{"formula": "YInN2", "sg": "P4/mmm", "case": "+1% biaxial strain in the (001) plane", "xc": "DFT-PBEsol", "density of states at the Fermi level [states/eV per atom]": 0.024, "energy relative to the unstrained cell [meV/atom]": 2.570, "mean in-plane stress, positive in tension [GPa]": 3.110}
{"formula": "trigonal Al₅In₃Sb₈", "sg": "P3m1", "xc": "DFT (LDA)", "calculated smallest direct gap [eV]": 0.349}